Calculated properties

Pt4S2Se3Te3, bromine on the tellurium site (BrTe) (site 1 of 3) in a sheet, substituted fraction x = 1/6; rVV10 (remark: doubtful); work function 4.38 eV
AgK2Br5 (I4mm, #107); LAK; computed band gap 0.50 eV